Computed values

According to transition-state theory on PBE0-D3(BJ), the gas-phase reaction Ru(EtCp)2 + H2O → Ru(EtCp)(OH) + EtCpH (remark: not checked against measurements; the saddle lies below the separated products; the barrier from the reactants' complex may be much higher) has a log10 of the pseudo-first-order rate constant in s⁻¹ at 100 Pa of co-reactant and 200 °C of -19.6, a log10 of the pseudo-first-order rate constant in s⁻¹ at 100 Pa of co-reactant and 300 °C of -15.1 and a log10 of the pseudo-first-order rate constant in s⁻¹ at 100 Pa of co-reactant and 400 °C of -12.5. According to transition-state theory on CCSD(T)//PBE0-D3(BJ), the gas-phase reaction Sr(Me-amd)2 + H2O → Sr(OH)(Me-amd) + HMe-amd (Me-amd: N,N'-dimethylacetamidinato) (remark: not checked against measurements; the saddle lies below the separated products; the reactants first form a complex; the barrier from the reactants' complex may be much higher) has a log10 of the pseudo-first-order rate constant in s⁻¹ at 100 Pa of co-reactant and 200 °C of 4.5, a log10 of the pseudo-first-order rate constant in s⁻¹ at 100 Pa of co-reactant and 300 °C of 5.4 and a log10 of the pseudo-first-order rate constant in s⁻¹ at 100 Pa of co-reactant and 400 °C of 6.0. According to transition-state theory on PBE0-D3(BJ), the gas-phase reaction PdCp(allyl) + NH3 → Pd(allyl)(NH2) + CpH (remark: not checked against measurements; the saddle lies below the separated products; the barrier from the reactants' complex may be much higher) has a log10 of the pseudo-first-order rate constant in s⁻¹ at 100 Pa of co-reactant and 200 °C of -6.2, a log10 of the pseudo-first-order rate constant in s⁻¹ at 100 Pa of co-reactant and 300 °C of -4.7 and a log10 of the pseudo-first-order rate constant in s⁻¹ at 100 Pa of co-reactant and 400 °C of -3.6. According to transition-state theory on PBE0-D3(BJ), the gas-phase reaction B(OEt)3 + HF → BF(OEt)2 + EtOH (remark: not checked against measurements; the barrier from the reactants' complex may be much higher) has a log10 of the pseudo-first-order rate constant in s⁻¹ at 100 Pa of co-reactant and 200 °C of -4.7, a log10 of the pseudo-first-order rate constant in s⁻¹ at 100 Pa of co-reactant and 300 °C of -3.4 and a log10 of the pseudo-first-order rate constant in s⁻¹ at 100 Pa of co-reactant and 400 °C of -2.5.